Calculated properties

Formula  Case  Theory  Remark  QTAIM charge of the reacting Al atom at the transition state [e]  QTAIM charge of the reacting H atom at the transition state [e]
non-crystalline Al2O3 with 7.2 surface OH groups per square nanometer  reaction C4H11OSi* + H* → C4H12OSi at a full inhibitor layer of butylsilane (bound by SiH3(nBu) + H* → SiC4H11* + H2; 2.7 per nm²), supercell area of 1.11 nm²  r2SCAN+rVV10  one patch of a glass that a learned potential made; the reference surface relaxed to a lower form; the slab has a lower form  2.59  0.64